Calculated properties

SrRu₂BGe₂ (space group P4/mmm), substitutional Ba on the Sr site (Ba_Sr), sublattice concentration 1/4 by DFT (PBEsol) -> substitution energy 0.32 eV
La₂Au₄Ag₃, (001) slab, thickness: approx. 7 Å, indexing: ordered cell by DFT (PBEsol) -> density of states within about 0.2 eV of the Fermi level 0.518 states/eV per atom
Ta4W3Ru (space group Pmmm), neutral Ta vacancy (next to 8 W), 32-atom cell by r2SCAN+rVV10 -> density of states within about 0.4 eV of the Fermi level 0.584 states/eV per atom
lisiguangite (CuPtBiS₃) by DFT (r2SCAN) -> computed smallest direct gap 0.738 eV